Simulation summary

Crystal & Symmetry & Case & Theory & Remark & Formation energy with Fermi level at valence band top (charge +2) [eV] & Formation energy with Fermi level at valence band top (charge +1) [eV] & Formation energy with Fermi level at valence band top (charge 0) [eV] \\
\hline
ordered Mg$_{0.5}$Hg$_{0.5}$Se & P3m1 & $\mathrm{Se_{Hg}}$ center, at the allowed chemical potentials that minimize its formation energy & r²SCAN+rVV10 with HSE06 band edges & further charges may be stable & 0.78 & 1.07 & 1.55 \\